Calculated properties

MoGaAl4 (space group P6_322) / r2SCAN / total magnetic moment per atom: 0.0 μB/atom
AgScO2 (space group P6_3/mmc) / HSE06 / total magnetic moment per atom: 0.0 μB/atom
Na2CaMg3Al2S8 (space group P1) / r2SCANh / total magnetic moment per atom: 0.0 μB/atom
NaAu (space group Fm-3m) / r2SCANh / total magnetic moment per atom: 0.0 μB/atom
La2NiTe6 (space group Amm2) / r2SCAN / total magnetic moment per atom: 0.0 μB/atom
Ga2Al3Sb3Te3 (space group P1) / r2SCAN+rVV10 / total magnetic moment per atom: 0.0 μB/atom
Mg3ZnTi4O12 (space group R3) / r2SCAN / total magnetic moment per atom: 0.0 μB/atom
YPb3 (space group Pm-3m) / r2SCAN / total magnetic moment per atom: 0.0 μB/atom
WOs (space group P-6m2) / r2SCAN / total magnetic moment per atom: 0.0 μB/atom
ZrNbO3N (space group P2_1/c) / HSE06 / total magnetic moment per atom: 0.0 μB/atom
FeRh3Be16Al4 (space group P-43m) / r2SCAN / total magnetic moment per atom: 0.0 μB/atom
Be2GeB2O7 (space group Imm2) / r2SCAN / total magnetic moment per atom: 0.0 μB/atom
Ag2Mg2Fe(PO4)3 (space group C2/c) / r2SCAN+U / total magnetic moment per atom: 0.0 μB/atom
Y5Sn2Te5 (space group I4/mmm) / PBEsol / total magnetic moment per atom: 0.0 μB/atom
Ca6Pd3RhO12 (space group P-1) / r2SCAN (remark: the magnetic order is undecided) / total magnetic moment per atom: 0.0 μB/atom
chalcopyrite ZnGeAs2 / r2SCAN / total magnetic moment per atom: 0.0 μB/atom
Au4SiSe4 (space group I-42m) / r2SCAN+rVV10 / total magnetic moment per atom: 0.0 μB/atom
ScSiSe3 (space group P-31m) / r2SCAN+rVV10 / total magnetic moment per atom: 0.0 μB/atom
InGa3S5 (space group P2_1) / r2SCAN+rVV10 / total magnetic moment per atom: 0.0 μB/atom
Gd2Mn2Ni5Cu3 (space group Cmcm) / r2SCAN / total magnetic moment per atom: 0.5 μB/atom
Mg2AsN3 (space group Cmc21) / r2SCAN / total magnetic moment per atom: 0.0 μB/atom
Ca2Nd2O3N (space group R-3m) / r2SCAN (remark: 4f moments left out) / total magnetic moment per atom: 0.0 μB/atom
Be3AlTi4N7 (space group P3m1) / r2SCAN / total magnetic moment per atom: 0.0 μB/atom
LiAg2SbSeS3 (space group Pmn2_1) / r2SCAN / total magnetic moment per atom: 0.0 μB/atom